Computed values

With rev-vdW-DF2 on r²SCAN+rVV10 geometries, we obtain for the reaction Hf-O + H2O → Hf-OH + H-O of one molecule with one Hf-O bond in amorphous HfSiO4 (at one 2.24 Å bond picked as typical, with the attacked Hf bonded to 6 O, and the leaving O to 1 Si and 2 Hf at angles of 104° and 127° to the bond) (remark: not checked against measurements; a learned potential made the glass; other bonds change too; the search is unsure in glasses with a metal) an energy of the molecule beside the bond before it reacts (relative to the free gas and the empty glass) of -0.71 eV.
With r²SCAN on r²SCAN+rVV10 geometries, we obtain for a surface Ti atom (bonded to 8 Si, and to Xe of the adsorbate; 0.1 Å below the adsorbate-free surface's top heavy atom) beside reacted XeF2 (split into Xe (on Ti) and 2 × F (on Ti)) on pristine (001) facet of C54-type TiSi2 (coverage 0.64 per nm²) (remark: the thin slab distorts; the surface is metastable, as it has a lower form; other products may be lower) a Bader charge of Ti (ground state) of 1.20 e and a Bader charge of Ti (with the core hole, counting its charge) of 0.80 e.
With HSE06 hybrid DFT, we obtain for an O vacancy with added S near the interface of amorphous HfO2 on amorphous In2O3 (0.6 Å into the amorphous In2O3 from interface 1) (remark: one site in one model; the glass itself may hold the carrier; includes a wider rearrangement of the stack; this method missed its lab check) a transition level above valence band of amorphous In2O3 (+2/0) of 1.90 eV.
Calculations on the CF3CF2CFCF2CF3 + F⁺ + 2e⁻ channel in the electron ionization of gas-phase C5F12 (parent molecule: perfluoropentane) with PBE0-D3(BJ)//ωB97X-D3(BJ) yield a thermochemical threshold energy at 0 K of 22.04 eV.
Calculations on the gas-phase dissociative ionization e⁻ + ZrCl3(NSi2H6) → ZrCl3⁺ + NSi2H6 + 2 e⁻ with PBE0-D3(BJ)//ωB97X-D3(BJ) (remark: not checked against measurements) yield a thermochemical threshold energy at 0 K of 12.35 eV.
Calculations on a surface Ga atom (bonded to O and 3 N; 1.7 Å below the surface's top heavy atom; one of 6 alike) of GaN(10-10) with one OH adsorbed at each top-layer Ga site and one H at each top-layer N site with r²SCAN+rVV10 yield a bond length Ga-O of 1.82 Å, a shortest bond length Ga-N of 1.94 Å and a longest bond length Ga-N of 1.95 Å.
Calculations on the gas-phase reaction Zr(OMe)4(NCMe) → Zr(OMe)4 + MeCN (NCMe: acetonitrile) with PBE0-D3(BJ) yield a Zr-N distance to the leaving ligand in the reactant of 2.524 Å, a total Wiberg-Mayer bond order to the leaving ligand of 0.22, a relaxed force constant of the bond that breaks of 33 N/m, a Bader charge on the leaving ligand in the reactant of 0.03 e and an electronic dissociation energy to unrelaxed fragments of 55 kJ/mol.
Calculations on the gas-phase dissociative electron attachment e⁻ + Ga(SiH3)3 → Ga(SiH3)2⁻ + SiH3 with CCSD(T)//ωB97X-D3(BJ) (remark: not checked against measurements) yield a thermochemical threshold energy at 0 K of 0.91 eV.
With LC-ωPBE-D3(BJ)/SMD//B3LYP-D4, we obtain for aqueous Si-O scission with HCl as the etching species (Si(OSiH3)2(OH)-OSiH3 cluster for SiO2) (3 further explicit waters, etchant at 1 mol/L, its parts already together, direct path with no adduct) (remark: this method missed its lab check; the change with temperature is unreliable) a log10 of the Eyring rate per bond in s⁻¹ (80 °C, 1 mol/L of preassociated etchant) of -1.7.
Calculations on SrHg2 (space group Imma) (r2SCAN structure, axes a < b < c) with r2SCAN meta-GGA yield a ballistic conductance per area (across the (001) plane) of 0.383 ×10¹⁵ S/m², a ballistic conductance per area (across the (100) plane) of 0.383 ×10¹⁵ S/m², a ballistic conductance per area (across the (010) plane) of 0.377 ×10¹⁵ S/m², a ballistic conductance per area (across the (110) plane) of 0.421 ×10¹⁵ S/m², a ballistic conductance per area (across the (101) plane) of 0.393 ×10¹⁵ S/m² and a ballistic conductance per area (across the (011) plane) of 0.424 ×10¹⁵ S/m².
Calculations on a Ga atom (bonded to 4 P at 2.38 to 2.39 Å; 2.1 Å into the In0.5Ga0.5P from the interface) in a stack of commensurately strained In0.5Ga0.5P on (001) GaAs with HSE06 ΔSCF (remark: atoms' shifts narrowly missed their lab check; one small model of the interface; the alloy is an ordered stand-in; includes this model's interface dipole) yield a core-level Ga 2p binding-energy shift (relative to the mean line inside the GaAs) of 0.13 eV.
With PBEsol ΔSCF on r²SCAN geometries, we obtain for an Al atom (bonded to 4 O at 1.75 to 1.81 Å; 5.4 Å into the amorphous Al2O3 from the electrode's outer plane) in a stack of amorphous Al2O3 layer contacted on both sides by Pt(111) (remark: atoms' shifts narrowly missed their lab check; one small model of the interface; the oxide's binding energies are probably too high) a core-level Al 2p binding energy (from the Fermi level, calibrated to one measured line) of 74.41 eV.